LiTiNiIn [F-43m] by r2SCAN meta-GGA => density 6.62 g/cm3, energy above the convex hull of competing phases 53 meV per atom, E_coh per atom 3.69 eV atom⁻¹
PdCs₂I₆ [I4/mmm] by HSE06 with spin-orbit coupling => theoretical band gap 0.8 eV
Rh₆MgB₄ [P-6m2] by r2SCAN meta-GGA => magnetic moment per atom 0.0 μB/atom
LiMoAlSi [I-4m2] by r2SCAN meta-GGA => magnetic moment per atom 0.0 μB/atom
LaOI [R-3m] by r2SCAN+D4 => density 5.69 g/cm3, energy above the convex hull of competing phases 134 meV per atom
Rb₂Se₃ [Cmc2₁] by r2SCAN+rVV10 with independent particles and HSE06's gap, where absorption reaches 1 per μm (remark: by direct transitions alone, 0.13 eV above the indirect gap) => photon energy at α = 1 × 10⁴ cm⁻¹ 1.70 eV
V₂O₅ [Pna2₁] by r2SCAN meta-GGA => density 2.95 g/cm3, E_coh per atom 5.80 eV atom⁻¹; vs experiment: V2O5 (Pmmn): cohesive energy = 5.68 eV per atom (atomization enthalpy at 298 K, from measured heats, thermochemical cycle); V2O5 (rhombic, Pmmn): density = 3.357 g/cm³ (291 K)
RbBrF [I4/mmm] by r2SCAN meta-GGA => formation energy per atom -2.0 eV atom⁻¹